At the vdW-DF3-opt2 level, rock-salt PbTe [Fm-3m, #225] shows a formation energy of -0.39 eV/atom. In experiments on it, the formation enthalpy is -73.2 kJ/mol (B1, 298 K).